compound; case; theory; remark; kinetic energy of the reflected argon atom [eV]; percentage of initial kinetic energy retained by the reflected argon [%]; polar exit angle θ_f of scattered Ar, measured from the normal [degrees]; scattering angle θ of reflected argon (from the direction of incidence) [degrees]
bromine-terminated silicon (100) in the 2×1 reconstruction (one Br at each end of every dimer); one impact of a neutral 15 eV Ar atom, incident along the normal, aimed at a point 0.1 Å from the highest atom, which is Br, on a line that passes 0.10 Å from Br 2.1 Å above the top and 0.70 Å from Si at the top, slab at 0 K; r2SCAN molecular dynamics; "not checked against measurements; one trajectory, not a mean"; 2.92; 19.5; 11; 169